ordered In0.5Ga0.5S0.75Se0.25 [Cm], nanosheet, 1L by HSE06@PBE → calculated band gap 2.77 eV